## Mo8Cr (space group I4/mmm), +2% biaxial strain in the (001) plane, other dimensions held
DFT-r2SCAN results
mean distance to the nearest neighbour: 2.714 Å
shortest distance from Mo to its first shell of neighbours: 2.705 Å
longest distance from Mo to its first shell of neighbours: 3.211 Å

## SrAg₂SnS₃Se (space group P1), +1.5% uniaxial strain along [010], other dimensions held
DFT-HSE06 results
remark: doubtful: a control may not isolate what it is meant to, or may not be quite as described
mean distance to the nearest neighbour: 2.528 Å
shortest distance from Sr to its first shell of neighbours: 3.151 Å
longest distance from Sr to its first shell of neighbours: 3.557 Å

## ordered PbZnSe₀.₅Te₁.₅ (space group P4̄m2), on the lattice of Cd2Zn2SeTe3
DFT-HSE06 results
mean distance to the nearest neighbour: 2.657 Å
mean distance from the Pb site to its 4 nearest neighbours: 2.955 Å

## barium scandium bismuth nitride (Ba₂ScBiN₆) (space group P4/mmm), +2.4% uniaxial strain along [110], other dimensions held
DFT-r2SCAN results
mean distance to the nearest neighbour: 2.340 Å
shortest distance from Sc to its first shell of neighbours: 2.127 Å
longest distance from Sc to its first shell of neighbours: 2.196 Å

## In₄GeBi₂Te (space group I4̄2m), on the lattice of In4GeSb2Te
DFT-r2SCAN results
mean distance to the nearest neighbour: 2.706 Å
mean distance from the Bi site to its 4 nearest neighbours: 2.857 Å

## cerium bismuth telluride (CeBiTe) (space group P4/nmm), -4.5% biaxial strain in the (100) plane, other dimensions held
DFT-PBEsol results
mean distance to the nearest neighbour: 3.074 Å
shortest distance from Bi to its first shell of neighbours: 3.052 Å
longest distance from Bi to its first shell of neighbours: 3.319 Å

## scandium tin silicide (Sc₃Sn₃Si₂) (space group P6̄2m), +5.4% shear strain between [1-100] and [11-20]
DFT-r2SCAN results
mean distance to the nearest neighbour: 2.756 Å
shortest distance from Sc to its first shell of neighbours: 2.842 Å
longest distance from Sc to its first shell of neighbours: 3.231 Å

## CaSn2Cd3O6 (space group P4mm), on the lattice of CaSn2Zn3O6
r²SCAN+D3(BJ) results
mean distance to the nearest neighbour: 2.130 Å
mean distance from the Cd site to its 4 nearest neighbours: 2.156 Å

## ordered Ge₂.₅Si₁.₅C₃ (space group Cm), +2% biaxial strain in the (001) plane, other dimensions held
DFT-r2SCAN results
mean distance to the nearest neighbour: 1.856 Å
shortest distance from Ge to its first shell of neighbours: 1.999 Å
longest distance from Ge to its first shell of neighbours: 2.098 Å

## LiNbRhIn intermetallic (space group F4̄3m), on the lattice of LiNbRhAl
DFT-HSE06 results
mean distance to the nearest neighbour: 2.639 Å
mean distance from the In site to its 8 nearest neighbours: 2.639 Å

## HfZnGa intermetallic (space group P6₃/mmc), on the lattice of TiZnGa
DFT-r2SCAN results
mean distance to the nearest neighbour: 2.565 Å
mean distance from the Hf site to its 14 nearest neighbours: 2.856 Å

## CoTi3Cu4 (space group P4mm), +5.4% shear strain between [110] and [001]
DFT-r2SCAN results
mean distance to the nearest neighbour: 2.533 Å
shortest distance from Ti to its first shell of neighbours: 2.568 Å
longest distance from Ti to its first shell of neighbours: 2.941 Å